DFT results

Q: What does DFT-HSE06 give for Pd substituting for Cu (site 1 of 2) in Cu (C2/m) (1 in 27) (remark: doubtful: it includes the strain energy of another functional's geometry)?
A: The energy of substitution is -0.70 eV.